Simulation summary

## monoclinic C8H28F10N4O2Ti2 in P2_1/c, No. 14, P = 2.5 GPa
HSE06 results
remark: not the ground state
net spin moment: 0.04 μ_B/atom